DFT results

Compound, Space group, Case, Theory, Seebeck coefficient at 600 K and a carrier concentration of 1e+18 cm⁻³ [μV K⁻¹], Seebeck coefficient at 600 K and a carrier concentration of 1e+19 cm⁻³ [μV K⁻¹], Seebeck coefficient at 600 K and a carrier concentration of 1e+20 cm⁻³ [μV K⁻¹], Seebeck coefficient at 600 K and a carrier concentration of 1e+21 cm⁻³ [μV K⁻¹]
ordered Mg0.5Cd0.5Te, No. 26, p-type carriers, HSE06 + SOC, 602, 405, 216, 69
ammonium aluminum carbonate hydroxide, No. 62, p-type carriers, HSE06 + SOC, 771, 573, 375, 181